Computed values

* OsCa3NaO6 (R-3c): r2SCAN weak magnetisation μ0M 0 mT